First-principles data

DFT (r2SCAN) predicts that BaSiO<sub>3</sub> (barium metasilicate) in C2/c has a mean onsite force constant of the barium atoms of 105 N/m, a mean onsite force constant of the silicon atoms of 738 N/m and a mean onsite force constant of the oxygen atoms of 292 N/m.
DFT (r2SCAN) gives AuCrSe4 in P2/m a mean onsite force constant of the gold atoms of 197 N/m, a mean onsite force constant of the chromium atoms of 162 N/m and a mean onsite force constant of the selenium atoms of 127 N/m.
DFT (r2SCAN) predicts that Ba<sub>2</sub>PtHfO<sub>6</sub> in Fm-3m has a mean onsite force constant of the barium atoms of 114 N/m, a mean onsite force constant of the platinum atoms of 628 N/m, a mean onsite force constant of the hafnium atoms of 361 N/m and a mean onsite force constant of the oxygen atoms of 195 N/m.
DFT (r2SCAN) gives chalcopyrite InGaP<sub>2</sub> a mean onsite force constant of the indium atoms of 148 N/m, a mean onsite force constant of the gallium atoms of 160 N/m and a mean onsite force constant of the phosphorus atoms of 183 N/m.
r2SCAN+rVV10 predicts that RbGaSbH in P3m1 has a mean onsite force constant of the rubidium atoms of 34 N/m, a mean onsite force constant of the gallium atoms of 147 N/m, a mean onsite force constant of the antimony atoms of 117 N/m and a mean onsite force constant of the hydrogen atoms of 73 N/m.
r2SCAN+rVV10 predicts that chalcopyrite lithium gallium telluride has a mean onsite force constant of the lithium atoms of 41 N/m, a mean onsite force constant of the gallium atoms of 130 N/m and a mean onsite force constant of the tellurium atoms of 105 N/m.
DFT (r2SCAN) predicts that BaPtSn<sub>3</sub> in I4mm has a mean onsite force constant of the barium atoms of 57 N/m, a mean onsite force constant of the platinum atoms of 125 N/m and a mean onsite force constant of the tin atoms of 100 N/m.
DFT (r2SCAN) gives BaMnPF in P4/nmm a mean onsite force constant of the barium atoms of 97 N/m, a mean onsite force constant of the manganese atoms of 111 N/m, a mean onsite force constant of the phosphorus atoms of 113 N/m and a mean onsite force constant of the fluorine atoms of 65 N/m.